Calculated properties

transition-state theory on ωB97M-V//r²SCAN+rVV10 predicts that MoO2Cl2 adsorbed on a full inhibitor layer of methanesulfonic acid (bound by MeSO3H + OH* → CH3SO3* + H2O; 3.4 per nm²) on amorphous SiO₂ surface bearing 4.1 OH groups per nm² (1.45 nm² cell) (remark: not checked against measurements; one patch of a glass that a learned potential made; the slab has a lower form; with estimated vibrations) has a Arrhenius activation energy of molecular desorption (400 °C) of 0.53 eV, a log10 of the rate constant of molecular desorption in s⁻¹ (250 °C) of 11.3, a log10 of the rate constant of molecular desorption in s⁻¹ (400 °C) of 12.4 and a log10 of the rate constant of molecular desorption in s⁻¹ (550 °C) of 13.1.